With r²SCAN, we obtain for Re lattice diffusion in face-centred cubic Rh (remark: this method missed its lab check; not relaxed in its magnetic state) a migration energy of the Re–vacancy pair on Rh sites of 2.68 eV.